Computed values

[r²SCAN] V_O defect in the interface region of a-Al2O3 on a-SiO2, 0.5 Å deep in a-SiO2, measured from interface 1 (remark: one site in one model; includes a wider rearrangement of the stack; the same calculation in HSE06 missed its lab check): transition level above valence band of amorphous Al2O3 (+2/0) = 1.57 eV